Simulation summary

Task: estimate the rev-vdW-DF2//r2SCAN+rVV10 result for the reaction Sr* + 2 F* + HI(g) → Sr vacancy + SrFI(g) + HF(g) at a top Sr atom (originally bonded to 7 F) on SrF2(111) (1.29 nm² cell) (remark: r2SCAN+rVV10 missed its lab check on which materials etch).
Answer: overall reaction energy per atom removed 5.90 eV

Task: estimate the CCSD(T)//ωB97X-D3(BJ) result for gaseous CuCp(C2H4) (name: (cyclopentadienyl)(ethylene)copper) (remark: not checked against measurements; the ion is at best metastable).
Answer: anion vertical detachment energy (the anion is rearranged) 0.67 eV

Q: What does RPBE//r2SCAN+rVV10 give for the reaction O-H* + SiH(NMe2)3 → O-SiH(NMe2)2* + HNMe2 (first ligand exchange) on hydroxylated monoclinic HfO2(-111), with 2.3 terminal OH and 2.3 bridging OH per nm² (1.31 nm² cell) (remark: not checked against measurements)?
A: The adsorption energy before reaction (negative if bound) is 0.81 eV and the reaction energy (from the separated reactants to the separated products, at the best site found) is -0.54 eV.

Task: estimate the B3LYP-D4/C-PCM result for the second transition state in the aqueous cleavage of the B-O bond of B(OH)2-OSi(OH)3 (a cluster model of borosilicate glass) by H3PO4 (6 further explicit waters, etchant at 1 mol/L, associative path; at this point: B-O breaks and H transfer).
Answer: B-O distance (bond to the leaving group) 1.999 Å and magnitude of the imaginary frequency 183 cm-1

Q: What does RPBE give for Ag diffusion along the Cu(111)/Ti(0001) coincidence interface (4:3 interface supercell, azimuthal rotation 30°, misfit strain of -0.6% and -0.6% taken up by Ti) (remark: the same calculation in r2SCAN missed its lab check; an idealized interface)?
A: The migration barrier of the pair of substitutional Ag and a vacancy on Cu sites (along [-101]) is 0.65 eV and the migration barrier of the pair of substitutional Ag and a vacancy on Cu sites (along [1-21]) is 0.65 eV.

Q: What does hybrid DFT (HSE06) give for an added B atom (bonded to 3 N at 1.46 to 1.50 Å; 6.6 Å into the amorphous Si3N4 from the interface) at a Si dangling bond (backed by three N) with B in place of the Si (charge -2; 6.6 Å into the amorphous Si3N4 from the interface) in a stack of SiO2 on Si3N4 (remark: one small model of the interface; its carriers may lie in a trap of the stack's own)?
A: The intrinsic-atomic-orbital (IAO) charge of B (ground state) is 0.43 e.

Q: What does PBEsol ΔSCF on HSE06 geometries give for an O atom (bonded to 3 Hf at 2.02 to 2.08 Å; 2.7 Å from the defect's centre; 3.5 Å into the amorphous HfO2 from the interface) at an O vacancy (charge +2; 5.3 Å into the amorphous HfO2 from the interface) in a stack of HfO2 film on the Si(001) substrate (remark: atoms' shifts narrowly missed their lab check; one small model of the interface; includes a wider rearrangement of the stack; atoms move off their sites; the defect has rebonded away from its first site)?
A: The final-state (screening) part of the O 1s shift (relative to the same atom without the defect) is 0.00 eV.

Task: estimate the DFT (r2SCAN) result for the (P_Te–P_Te) defect complex in cadmium telluride CdTe (charge +2, C1 symmetry, local vibrational mode: the 2nd highest of 7 found about its light atoms, mainly a stretch of Cd-P).
Answer: harmonic wavenumber 324 cm-1 and harmonic wavenumber (64-site cell, one k-point) 325 cm-1

Task: estimate the ωB97M-V/SMD//B3LYP-D4 result for the first intermediate in the aqueous cleavage of the Ge-O bond of Ge(OH)3-OGe(OH)3 (a cluster model of GeO2) by acid hydrolysis with H3O⁺ (6 further explicit waters, etchant at 1 mol/L, associative path; at this point: adduct).
Answer: Ge-O Wiberg bond order (bond to the leaving group) 0.71, intrinsic atomic orbital charge on the central Ge 1.75 e and intrinsic atomic orbital charge on the leaving O -0.93 e

Q: What does DD-r2SCAN give for Y on Al's site next to a vacancy of O in α-Al2O3 in R-3c (net spin 1 μB at charge -1 and 0 μB at charge -2) (remark: the spin is unsure; a lower electronic state was found; such barriers missed their lab check, and real ones can be far lower)?
A: The classical capture barrier from the configuration-coordinate curves (electron capture at charge -1) is 0.01 eV and the Marcus capture barrier (electron capture at charge -1) is 0.01 eV.

Q: What does DFT (r2SCAN) give for an O atom (bonded to 1 Ga and 2 Zn; 2.64 Å from the defect) at interstitial H (charge -1; as a hydroxyl; nearest metals Zn at 2.4 Å, Ga at 2.4 Å, Zn at 2.5 Å, Zn at 2.6 Å and Ga at 2.6 Å) in amorphous phase of In-Ga-Zn-O with 1:3:6 cation stoichiometry (remark: not checked against measurements; a learned potential made the glass; metals trap two of the electrons, and in HSE06 such forms are almost never as stable as charge +1; includes a lasting rearrangement of the glass; without the cell's charged background, about 0.2 eV higher per unit of positive charge; with the core hole its sign may differ)?
A: The initial-state O 1s binding-energy shift (relative to its element's mean in the defect-free film) is -0.50 eV and the initial-state O 1s binding-energy shift (relative to the same atom without the defect) is -0.56 eV.

Task: estimate the optB88-vdW//rev-vdW-DF2 result for Ru(cyclo[C(CHCH3)CHCHCHCHCH])(chd)* dissociation on Ru(0001) (forming Ru(chd)* + cyclo[C(CHCH3)CHCHCHCHCH]*) (chd: 1,3-cyclohexadiene) (remark: the same calculation in rev-vdW-DF2 missed its lab check; an adsorbate's ring lies on the surface, and has nearly left its metal; the barrier may be too low, as DFT didn't follow the whole path).
Answer: activation barrier from the adsorbed reactant 0.33 eV

Task: estimate the DD-r2SCAN result for the (S_Si–Cl_i) defect complex in Si (lowest-energy configuration for each charge state).
Answer: relaxation volume (charge +1, Fermi level at the valence band top) 18.2 Å³, relaxation volume (charge +1, Fermi level at the conduction band bottom) 15.4 Å³, slope of the formation energy with tensile biaxial strain in the (001) plane (charge +1, Fermi level at the valence band top, minimum over orientations) -142 meV/%, slope of the formation energy with tensile biaxial strain in the (001) plane (charge +1, Fermi level at the valence band top, maximum over orientations) -142 meV/%, slope of the formation energy with tensile strain under uniaxial stress along [110] (charge +1, Fermi level at the valence band top, minimum over orientations) -182 meV/% and slope of the formation energy with tensile strain under uniaxial stress along [110] (charge +1, Fermi level at the valence band top, maximum over orientations) 49 meV/%

Q: What does RPBE on rescaled r2SCAN geometries give for cleavage on the (210) plane of ZrC in Fm-3m (cut between atomic planes 1.05 Å apart, with Zr and C outermost on both sides) (remark: not checked against measurements)?
A: The relaxed work of separation (both faces together, in the 1×1 cell) is 4.37 J/m², the rigid work of separation (both faces together, unrelaxed) is 5.28 J/m² and the peak traction (in rigid separation, estimated at r2SCAN's peak opening) is 33.4 GPa.

Q: What does PBEsol on HSE06 geometries give for an O vacancy (charge 0; 2.5 Å into the monoclinic HfO2 from the interface; nearest its centre are Hf at 2.0 Å, Hf at 2.2 Å and Hf at 2.2 Å) in a stack of monoclinic HfO2(001)/amorphous SiO2 stack (remark: atoms' shifts narrowly missed their lab check; one small model of the interface)?
A: The initial-state Hf 4f binding-energy shift caused by the defect (one atom 2.0 Å from the defect's centre) is -0.10 eV, the initial-state Hf 4f binding-energy shift caused by the defect (mean over 2 atoms 2.2 Å from the defect's centre) is -0.24 eV, the initial-state Hf 4f binding-energy shift caused by the defect (one atom 2.3 Å from the defect's centre) is -0.11 eV, the initial-state O 1s binding-energy shift caused by the defect (one atom 2.4 Å from the defect's centre) is 0.14 eV, the initial-state O 1s binding-energy shift caused by the defect (one atom 2.5 Å from the defect's centre) is 0.07 eV and the initial-state O 1s binding-energy shift caused by the defect (one atom 2.6 Å from the defect's centre, the lower in value of 2 sorts there) is 0.07 eV.

Q: What does optB86b-vdW on r2SCAN geometries give for interstitial Pt (Pt_i) diffusion in titanium aluminum carbide Ti2AlC in P63/mmc (remark: not checked against measurements)?
A: The migration barrier (within the (001) plane) is 0.41 eV, the upper bound on the migration barrier (in all three dimensions) is 8.87 eV and the solution energy at the highest saddle (against bulk Pt) is -0.32 eV.

Q: What does RPBE give for C on Ge's site next to interstitial F in diamond-cubic Ge in Fd-3m (at the measured lattice, charge -1, C2v symmetry, local vibrational mode: the 3rd highest of 3) (remark: the cell may be too small)?
A: The harmonic wavenumber (64-site cell, one k-point) is 472 cm-1.

Q: What does DFT (r2SCAN) give for diffusion of the interstitial C along the coincidence interface of NiAl(110) with Si-terminated 3C-SiC(111) (matched at 10:14 surface cells, rotated by 10.9°, SiC strained by 1.4% and -0.6%) (remark: this method missed its lab check; an idealized interface)?
A: The segregation energy from the same defect in bulk NiAl (negative if bound) is -2.25 eV.

Q: What does PBEsol ΔSCF on r2SCAN+rVV10 geometries give for an N atom (bonded to 2 C and W, and to Mg of the surface; one of 2 alike) of intact adsorbed W(NtBu)2(NMe2)2 on pristine MgO(100) (surface concentration Γ = 0.57 nm⁻²) (remark: its lab check passed, but had no case like this)?
A: The core-level N 1s binding energy (from the vacuum level of the adsorbate-free surface, calibrated to one measured line) is 402.57 eV.

Q: What does r2SCAN+rVV10 give for the band of the symmetric Si-H stretch of SiH2 bonded to Cl and O (one mode per cell) at the reacting site after the step O-SiMe3* + SiH2Cl2 → O-SiH2Cl* + SiMe3Cl (earlier: SiMe3(NMe2) binds at O-H and loses NMe2 as HNMe2) on hydroxylated α-cristobalite SiO2(101) (single silanols, 4.9 OH/nm²) (lateral cell size 1.6 nm²) (remark: such values missed their lab check in r2SCAN+rVV10; the product may have lower forms)?
A: The harmonic wavenumber is 2265 cm-1, the anharmonic wavenumber (Morse estimate) is 2187 cm-1 and the harmonic wavenumber with D in place of H is 1619 cm-1.

Q: What does hybrid DFT (HSE06) give for Cu on Si's site in 3C-SiC in F-43m (3C polytype, charge +1, spin 1, about C3v symmetry, nucleus: C with 4 Si at 1.88 to 1.89 Å, 4.76 Å from the atom with the most spin, mean of 6 alike)?
A: The isotropic ¹³C hyperfine coupling a is 5.57 MHz, the axial ¹³C hyperfine coupling b (A∥ = a + 2b) is 2.19 MHz, the net spin on the atom (in its Voronoi cell) is 0.038 electrons, the net s spin on the atom (in its PAW sphere) is 0.002 electrons and the net p spin on the atom (in its PAW sphere) is 0.022 electrons.

Q: What does ωB97M-V//ωB97X-D3(BJ) give for the gas-phase ligand exchange Co(acac)2 + SiCl4 → Co(acac)Cl + SiCl3OC(CH3)(CHC(CH3)(O)) (acac: acetylacetonate)?
A: The Eckart tunneling factor at the highest transition state (100 °C) is 1, the Eckart tunneling factor at the highest transition state (200 °C) is 1, the Eckart tunneling factor at the highest transition state (300 °C) is 1 and the Eckart tunneling factor at the highest transition state (400 °C) is 1.

Task: estimate the rev-vdW-DF2 result for the surface reaction NiCl2(ads) → NiCl(ads) + Cl(ads) on Al/Ni-terminated NiAl(110) initially covered with C2H5 at 5.3 per nm² (simulation cell of 0.94 nm² in the surface plane) (remark: the layer has a lower arrangement that the search missed; the saddle has no imaginary mode on a rigid slab; counts from the reactant's rearranged layer; the top may be too high, as its layer is in a higher form than the reactant's).
Answer: Ni-Cl distance in the transition state (breaking bond) 2.54 Å, net Bader charge on the adsorbate in the transition state -1.64 e and zero-point correction to the forward barrier -0.02 eV

Q: What does HSE06-D3(BJ)//r2SCAN+rVV10 give for the reaction Zr* + 4 F* + 3 Htfac(g) → Zr vacancy + ZrF(tfac)3(g) + 3 HF(g) (tfac = trifluoroacetylacetonate) at a top Zr atom (originally bonded to 6 F) on β-ZrF4 (100) surface (lateral cell area of 1.54 nm²) (remark: r2SCAN+rVV10 missed its lab check on which materials etch)?
A: The overall reaction energy per atom removed is 2.85 eV.

Task: estimate the CCSD(T)//ωB97X-D3(BJ) result for the gas-phase ligand exchange Ta(CH3)3Cl2 + Zn(C2H5)2 → Ta(C2H5)(CH3)3Cl + Zn(C2H5)Cl (remark: not checked against measurements).
Answer: reaction enthalpy at 298 K 27.8 kJ/mol

Task: estimate the ωB97M-V//ωB97X-D3(BJ) result for the post-reaction complex of the ligand exchange Mo(CH3)3F3 + Al(CH3)3 → Mo(CH3)4F2 + Al(CH3)2F in the gas phase (singlet spin state) (remark: not checked against measurements).
Answer: enthalpy at 298 K relative to the separated reactants -196.2 kJ/mol

Task: estimate the PBE0-D3(BJ)/SMD//B3LYP-D4 result for Ti-N bond rupture in aqueous solution for the cluster Ti(OH)3-NH2 (model of the oxidized Ti nitride surface) attacked by HO2⁻ with its O-O bond left intact (extra explicit waters: 3, etchant: 1 M, path: new group binds to the metal first) (remark: this method missed its lab check; the metal has fewer neighbors than in many solids, so may react far more easily than its film; the metal may hold too few waters; ωB97M-V's barriers on metals are below measured ones).
Answer: Gibbs energy barrier at 25 °C (largest rise from the reactants or any minimum reached first) 26.7 kJ/mol and log10 of the Eyring rate per bond in s⁻¹ (25 °C, 1 mol/L of etchant) 8.1

Q: What does rev-vdW-DF2//r2SCAN+rVV10 give for the reaction F(g) → F(surface) on initially bare Au(100), after adsorbing 23.8 F per nm² (1.34 nm² cell) (remark: r2SCAN+rVV10 missed its lab check; a rebuilt layer, which a real surface needn't reach)?
A: The mean reaction energy (from zero up to this coverage) is -2.75 eV.

Q: What does ωB97M-V/SMD//B3LYP-D4 give for the second intermediate in the aqueous cleavage of the Si-O bond of Si(CH3)2F-OSiH3 (a cluster model of a low-k organosilicate) by water (3 further explicit waters, in pure water, associative path; at this point: adduct)?
A: The Si-O Wiberg bond order (bond to the leaving group) is 0.41, the intrinsic atomic orbital charge on the central Si is 1.71 e and the intrinsic atomic orbital charge on the leaving O is -0.98 e.

Q: What does optB86b-vdW on r2SCAN geometries give for Pt solute in niobium nitride Nb4N3 in I4/mmm (chemical potentials bounded by the elemental phases or spontaneous vacancy formation, competing compounds not considered) (remark: the same calculation in r2SCAN missed its lab check)?
A: The equilibrium activation energy of diffusion by Nb vacancies, from its most stable site (Nb-rich) is 4.96 eV and the equilibrium activation energy of diffusion by Nb vacancies, from its most stable site (N-rich) is 2.95 eV.

Q: What does DD-PBE0 give for interstitial H in amorphous In-W oxide (In:W = 14:1) (mean over samples, Fermi level at the conduction band minimum, against ½H2) (remark: a learned potential made the glass; the activation energy is too high, to judge by measurements on In-Ga-Zn oxides)?
A: The lowest formation energy plus long-range migration barrier (charge +1) is 0.12 eV.

Task: estimate the PBE0-D3(BJ)/SMD//B3LYP-D4 result for the hydrolytic breaking of the Si-Si bond by aqueous acid (H3O⁺) in silicon modeled as the cluster SiH2F-SiH3 (3 additional explicit water molecules, 1 M etchant, direct pathway without an adduct, not the lowest path found) (remark: this method missed its lab check; probably too high, as the hydronium must stay beside the bond).
Answer: Gibbs energy barrier at 25 °C (largest rise from the reactants or any minimum reached first) 152.5 kJ/mol